Calculated properties

At the r²SCAN+SOC level, In8SnPb (C2/m, No. 12) (-1.6% biaxial strain parallel to (010)) shows a D(E) averaged from about 0.2 eV below to about 0.2 eV above EF of 0.420 states/eV per atom.

According to OFR2, PtAl4Si (R-3m, No. 166) has a D(E) averaged from about 0.2 eV below to about 0.2 eV above EF of 0.303 states/eV per atom.